{"formula": "Ti3NiCu8", "sg": "P-3m1, No. 164", "xc": "BEEF-vdW", "formation energy [eV per atom]": 0.01}
{"formula": "Sc2TiAlC", "sg": "P4/mmm, No. 123", "xc": "MACE-MPA-0 (machine-learned potential)", "formation energy [eV per atom]": -0.58}
{"formula": "Mg3PtSi3Ge2", "sg": "P-62m, No. 189", "xc": "PBEsol", "formation energy [eV per atom]": -0.24}
{"formula": "W3Mo3Pt2", "sg": "P-4m2, No. 115", "xc": "HSE06", "formation energy [eV per atom]": 0.01}